Calculated properties

crystal  symmetry  case  method  remark  result
a-In–Ga–Zn–O with cation ratio In:Ga:Zn = 2:2:1  -  O atom (bonded to 3 In and 1 Ga at 1.93 to 2.35 Å), quenched structure 8, no defects  DFT-r2SCAN  such values missed their lab check; a learned potential made the glass  electric quadrupole coupling constant C_Q of the O-17 nucleus 2.76 MHz; asymmetry parameter η of the electric field gradient tensor 0.42
the gas-phase ion-pair formation e⁻ + SeOBr2 → SeBr2⁺ + O⁻ + e⁻  -  -  CCSD(T)//ωB97X-D3(BJ)  not checked against measurements  thermochemical threshold at 0 K 11.14 eV
a-InGaZnO4 (cooling rate 3 K/ps)  -  O atom (bonded to 1 In, 1 Ga and 1 Zn at 1.83 to 2.14 Å), quenched structure 1, no defects  r2SCAN with semicore states  such values missed their lab check; a learned potential made the glass  electric quadrupole coupling constant C_Q of the O-17 nucleus 5.55 MHz
otherwise H-terminated Si(001)-2×1  -  band of the Si-H stretch of SiH2 bonded to two Si (the higher in wavenumber of 2 such; one mode per cell) at the reacting site before the step Cl* + H* → HCl(g) (with both atoms from the first of two neighbouring top atoms that aren't dimerised (SiH-Cl and SiH-H); each site atom also has an outer H), 2.4 nm² surface cell  rev-vdW-DF2  -  mean internuclear distance r of the bonds taking part in the stretch 1.494 Å
wurtzite ZnO  P6_3mc, hexagonal  vanadium at the Zn position, charge +2, spin 1/2, about Cs symmetry, nucleus: Zn with 4 O at 1.93 to 2.11 Å, 3.27 Å from the atom with the most spin, mean of 2 alike  DFT-HSE06  the isotropic part lacks core polarization  ⁶⁷Zn principal hyperfine coupling constant (smallest in magnitude) 3.45 MHz; ⁶⁷Zn HFC tensor eigenvalue of intermediate magnitude 3.54 MHz; largest-magnitude principal value of the ⁶⁷Zn hyperfine tensor 4.49 MHz
Co(0001) with 7.1 Cl per nm² on its terrace  -  etch step *CoCl2 + *Cl → CoCl3(g) (the Co is an adatom, and takes Cl from the terrace), 0.84 nm² cell  RPBE//r2SCAN+rVV10  not checked against measurements  activation energy from the initial state 0.11 eV; backward barrier from the adsorbed product state 0.19 eV
Ge substituting for one Pd atom in the first layer of the Pd(111) surface  -  -  RPBE on rescaled rev-vdW-DF2 geometries  the same calculation in rev-vdW-DF2 missed its lab check on pure metals  substitution energy of Ge for Pd relative to bulk Ge and bulk Pd -1.91 eV; energy of the impurity at this site relative to the same kind of site 4.5 Å deep (negative means more stable here) -0.29 eV
single gas-phase pair of neutral Be and Pt atoms  -  lowest electronic state found, relative to the separated-atom limit  scalar-relativistic LDA  not checked against measurements; lacks spin-orbit coupling, which matters here  V(r = 1.3 Å) 3.438 eV; V(r = 1.4 Å) -0.209 eV; V(r = 1.5 Å) -2.454 eV; V(r = 1.6 Å) -3.768 eV
MoS + Cl channel of gas-phase MoSCl dissociation  -  -  B2GP-PLYP-D3(BJ)//ωB97X-D3(BJ)  not checked against measurements  D_0 4.57 eV
the reaction CH3CNC* + O* → CH2CNC* + OH* on Ru(10-15)  -  -  harmonic transition-state theory on r2SCAN+rVV10//rev-vdW-DF2  the same calculation in rev-vdW-DF2 missed its lab check on barriers  base-10 logarithm of the per-site forward rate constant in s⁻¹ at 200 °C and unit coverages -4.3; base-10 logarithm of the per-site forward rate constant in s⁻¹ at 300 °C and unit coverages -1.3; base-10 logarithm of the per-site forward rate constant in s⁻¹ at 400 °C and unit coverages 0.8; log10 of the site-normalized backward rate constant in s⁻¹ at unit coverages, 300 °C 1.3
surface step cyclo[CH(SiH3)CHCHCHCH]* → (Cp)* + SiH3* on the Si-terminated C54-TiSi2(111) surface  -  -  harmonic transition-state theory on optB88-vdW//rev-vdW-DF2  the same calculation in rev-vdW-DF2 missed its lab check on barriers  log10 of the forward rate constant in s⁻¹ at 200 °C 7.1; log10 of the forward rate constant in s⁻¹ at 300 °C 8.0; log10 of the forward rate constant in s⁻¹ at 400 °C 8.6; log10 of the reaction probability per incident gas molecule at 300 °C -3.6
α-Al2O3  -  W_Al, most stable configuration of each charge state  DFT-r2SCAN  not checked against measurements  defect relaxation volume for q = 0 9.8 Å³
LiNi2Sn  Fm-3m  -  LAK  not checked against measurements; the lattice has imaginary phonons at 295 K in one or more functionals  resistivity–mean free path product, constant-λ approximation 7.39 ×10⁻¹⁶ Ω m²
MoN(PF3)3 bound to the (001) face of β-Mo2N terminated by both molybdenum and nitrogen  -  -  rev-vdW-DF2  the program warned about an electronic state  net atoms-in-molecules (AIM) charge of the adsorbate -1.66 e; work function change upon adsorption at one adsorbate per 1.62 nm² 0.74 eV; top harmonic vibrational frequency of the adsorbed species 851 1/cm
EtOH adsorbed on α-cristobalite SiO2(101) with 4.9 single silanols per nm²  -  molecular adsorption, coverage 0.61 nm⁻²  r2SCAN+rVV10  -  adsorption-induced deformation energy of the surface 0.26 eV; adsorbate deformation energy 0.02 eV; interaction energy between the deformed adsorbate and the deformed surface -1.15 eV; Ec^nl contribution to E_ads -0.14 eV
amorphous Si3N4 surface with 4.3 NH2 nm⁻² and 4.3 NH nm⁻²  -  bis(ethylcyclopentadienyl)ruthenium adsorbed on a full inhibitor layer of HCOOH (bound by HCOOH + NH2* → CHO2* + NH3; 4.3 per nm²), less one molecule per cell,, surface cell area 1.16 nm²  ωB97M-V//r2SCAN+rVV10  not checked against measurements; crowded by its periodic images; one patch of a glass that a learned potential made; the slab has a lower form  energy change on adsorption of the intact molecule (negative if bound) -1.15 eV
a-In–Ga–Zn–O with cation ratio In:Ga:Zn = 4:2:3  -  Ga atom (bonded to 4 O; to 5 O without the defect; 2.31 Å from the defect) at an O vacancy (charge +2; the missing O was bonded to 2 In, 1 Ga and 1 Zn; nearest metals Zn at 2.0 Å, In at 2.2 Å, Ga at 2.3 Å, In at 2.6 Å and Zn at 3.1 Å)  LAK on r2SCAN geometries  such values missed their lab check; a learned potential made the glass  C_Q(⁷¹Ga) -13.5 MHz
gas-phase dissociative ionization e⁻ + NEtMe → CH3NCHCH3⁺ + H + 2 e⁻  -  parent molecule: ethylmethylaminyl radical  CCSD(T)//ωB97X-D3(BJ)  not checked against measurements  thermochemical threshold at 0 K 10.02 eV
CdTe  F-43m, cubic  Co_Cd at the ISF on the (111) plane, charge state 0  PBEsol on r2SCAN geometries  not checked against measurements  segregation energy at the site closest to the fault plane (negative = bound) 0.031 eV; minimum segregation energy among sites near the fault, negative if attractive 0.004 eV
the Σ17 (223)[1-10] symmetric tilt grain boundary in bcc W  -  -  DFT-r2SCAN  this method missed its lab check  excess energy of the grain boundary per unit area 2.442 J m⁻²; area-normalised excess volume 0.23 Å
conversion of surface-bound cyclo[CH(O)CHCH2CH2CHCH] to cyclo[CH(O)CHCH2CHCHCH] by O adatoms, with OH* as co-product, on Rh(211)  -  -  RPBE//rev-vdW-DF2  -  Ea relative to separately adsorbed reactants 1.25 eV
(Sr, W)-codoped t-ZrO2 (P42/nmc) with dopants on 3.12% and 3.12% of cation sites, respectively  -  unstressed, disorder represented by a single Zr30SrWO64 quasirandom cell  DFT (LDA)  not checked against measurements  average high-frequency dielectric constant ε∞ 5.58
Ir  Fm-3m, cubic  Na diffusion via vacancies, substitutional on the Ir site, paired with V_Ir  RPBE on r2SCAN geometries  the same calculation in r2SCAN missed its lab check on differences between solutes  activation energy of diffusion with equilibrium vacancies 3.72 eV; extrinsic diffusion activation energy (fixed vacancy concentration) 2.24 eV
splitting of surface-bound BN into adsorbed boron and nitrogen atoms on Si-terminated tetragonal WSi2(112)  -  -  harmonic transition-state theory on r2SCAN+rVV10//rev-vdW-DF2  the same calculation in rev-vdW-DF2 missed its lab check on barriers; the surface itself rearranges  log10 of the forward rate constant in s⁻¹ at 200 °C -3.9; log10 of the forward rate constant in s⁻¹ at 300 °C -1.0; log10 of the forward rate constant in s⁻¹ at 400 °C 1.1
gas-phase reaction Al(NMe2)2(OiPr) → Al(NMe2)(OiPr) + NMe2  -  -  ωB97M-V//PBE0-D3(BJ)  not checked against measurements  reaction enthalpy for bond cleavage at 298 K 390.7 kJ mol⁻¹; Gibbs free energy change of the reaction at 298 K and 1 bar 332 kJ mol⁻¹; Gibbs free energy change of the reaction at 500 K and 1 bar 292 kJ mol⁻¹; Gibbs free energy change of the reaction at 700 K and 1 bar 252 kJ mol⁻¹
SiH3OC(CH3)(CHC(CH3)(O)) adsorbed on Si-terminated PtSi(011) (axes b < a < c)  -  -  rev-vdW-DF2  this method missed its lab check on binding energies; a lower, chelated state may have been missed  Gibbs free energy change on adsorption (harmonic) at 200 °C and 10 Pa -1.04 eV; Gibbs free energy change on adsorption (harmonic) at 300 °C and 10 Pa -0.74 eV; Gibbs free energy change on adsorption (harmonic) at 400 °C and 10 Pa -0.44 eV
gaseous NiOBr  -  name: bromooxonickel  ωB97M-V//ωB97X-D3(BJ)  spin-contaminated  Br 4p contribution to the hole orbital after ionisation without geometry relaxation 93 %; Ni 3d contribution to the hole orbital after ionisation without geometry relaxation 6 %; hole-orbital RMS radius (vertical ionisation) 1.4 Å
isolated slab with 6 metal-atom layers built from bulk ferroelectric Pca21 HfO2 in the (001) orientation  -  polar axis along c, under -1.5% biaxial strain, 1 OH⁻ adsorbed on the positive surface and 1 H⁺ on the negative surface per 25 Å² cell  one-shot HSE06 on r2SCAN+rVV10 orbitals and geometries  not checked against measurements; sensitive to the arrangement of H; the k-mesh can miss a band edge  ionization energy I at the face with positive polarization charge 7.11 eV; ionization potential of the negatively polarized surface 7.45 eV; electron affinity of the positive polar surface 2.18 eV; electron affinity (EA) on the face with negative polarisation charge 2.52 eV; calculated bandgap energy (counting any surface states) 4.93 eV
amorphous carbon hydrogenated to 36 at.% H (model composition C96H54)  -  one H2 molecule, one cell's permeation bottleneck, inside a ring of 23 C, center 1.64 Å from the nearest original glass atom position, tightest contact 1.73 Å from H to H  rev-vdW-DF2 on r2SCAN+rVV10 geometries  the same calculation in r2SCAN+rVV10 missed its lab check on average over such films; the glass is a bond-switching model  overall permeation barrier along the optimal minimum-energy path (MEP) through the glass, referenced to the isolated gas species 0.79 eV; percolation barrier for diffusion through the glass, measured from the deepest site 0.81 eV
YPdGa2  Cmcm, orthorhombic  structure optimized with r2SCAN, axes chosen so that b > c > a  HSE06 + Boltzmann transport with a constant mean free path  not checked against measurements  transverse ordinary magnetoresistance Δρ/ρ0 (three-axis mean, B × mean free path = 100 T·nm) 0.74 %; transverse ordinary magnetoresistance Δρ/ρ0 (three-axis mean, B × mean free path = 1000 T·nm) 24 %; orbital contribution to the longitudinal magnetoresistance at Bλ = 100 T nm, averaged over x, y and z 0.27 %; orbital contribution to the longitudinal magnetoresistance at Bλ = 1000 T nm, averaged over x, y and z 8.4 %
3C-SiC  F-43m, cubic  B_C–N_C pair, most stable configuration of each charge state  DFT-HSE06  not checked against measurements  thermodynamic transition level ε(+1/0) relative to the valence band maximum at a hydrostatic volumetric strain of -1.5% 0.302 eV; thermodynamic transition level ε(+1/0) relative to the valence band maximum at a hydrostatic volumetric strain of +1.5% 0.289 eV; ε(+1/0) − E_VBM at -2% (001) biaxial strain, lowest-energy orientation 0.327 eV; ε(+1/0) − E_VBM at +2% (001) biaxial strain, lowest-energy orientation 0.210 eV; defect level E(+1/0) − Ev in the most stable orientation, uniaxially stressed along [110] to -1% strain 0.299 eV; defect level E(+1/0) − Ev in the most stable orientation, uniaxially stressed along [110] to +1% strain 0.272 eV
stack of SiO2 on 4H-SiC(1-100)  -  interface no. 1  DFT-HSE06  one small model of the interface; this method missed its lab check  valence band offset (VBM of 4H-SiC less that of amorphous SiO2) 2.15 eV; conduction band offset (CBM of amorphous SiO2 less that of 4H-SiC) 2.19 eV